First-principles data

compound	space group	case	theory	remark	result	measured
rubidium nickel phosphide (Rb2NiP2)	No. 63	-	DFT-PBE	-	ΔH_f -0.46 eV atom⁻¹	-
Cs2AgSbI6	P4/mmm	+2.4% biaxial strain in the (100) plane	DFT-PBEsol	-	mean in-plane stress σ_∥ (positive = tensile) 0.766 GPa	-
barium strontium titanium oxide (BaSr2Ti3O9)	No. 164	+2.25% biaxial strain in the (0001) plane, other dimensions held	DFT (r2SCAN)	doubtful: the result may have an error that comes from the set-up or the analysis	directional harmonic mean hole mass ⟨1/m_h*⟩⁻¹ 1.275 m₀	-
SrAg4PSb	R3m	-3% biaxial strain in the (0001) plane	DFT-PBEsol	-	computed electronic band gap 0.00 eV	-
CdB2CGe	No. 31	-	DFT-PBEsol	-	lattice constant a 2.827 angstrom; b 10.48 angstrom; c-axis length 4.615 angstrom; density 5.309 g/cm³; average nearest-neighbor distance 1.933 angstrom	-
cubic SrVO3	Pm-3m	no spin	DFT-PBE	-	D(E) averaged from about 0.4 eV below to about 0.4 eV above E_F 0.340 states/eV per atom	-
PbSO4	No. 31	-	DFT-PBE	-	density 5.348 g/cm³; average nearest-neighbor distance 1.661 angstrom; lattice constant a 7.421 angstrom; b 5.034 angstrom; c-axis length 5.041 angstrom; average Pb-site bond length (6 nearest neighbors) 2.649 angstrom	PbSO4 (anglesite, Pnma): density 6.2 g/cm³ (given as specific gravity)
Sc2O2Te	No. 139	-2% uniaxial strain along [001]	DFT-PBE	-	lattice constant a 3.739 angstrom; c-axis length 11.60 angstrom; density 5.112 g/cm³; average nearest-neighbor distance 2.337 angstrom; d_min(Sc–first shell) 2.102 angstrom; longest Sc bond length in the first coordination shell 2.102 angstrom	-
Ni-Pd-Cu-Sn compound Ni2PdCuSn4	No. 10	-	DFT (r2SCAN)	-	atomic volume 18.2 Å³/atom	-
Mg2Cd4S3Se3	No. 156	-	hybrid DFT (HSE06)	-	computed electronic band gap 2.01 eV	-
cadmium magnesium zinc oxide (Cd3MgZn2O6)	No. 157	+1% uniaxial strain along [11-20]	PBE0@PBE	-	computed direct band gap 2.468 eV	-
NiAgCu2	P-3m1	-	DFT-PBEsol	-	B_0 160 GPa	-